Computed values

| Compound | Space group | Method | Remark | Highest optical phonon frequency at Γ [cm-1] |
|---|---|---|---|---|
| rhombohedral Al<sub>4</sub>BN<sub>4</sub>Sb | R3m, No. 160 | MACE-MPA-0 (machine-learned potential) | without LO-TO splitting | 791 |